First-principles data

r²SCAN predicts that S substitution for W at the (112)[1-10] symmetric tilt GB in C11b-type WSi2 (one solute atom per 0.82 nm²) (remark: not checked against measurements; the solute relaxes over 1 Å off that site) has a segregation energy from a substitutional site in bulk WSi2 (negative if bound) (most stable site) of -2.10 eV.